DFT results

Compound, Theory, Hole mass (in the ab plane) [m_e]
cuprorivaite (CaCuSi4O10), r2SCAN, 13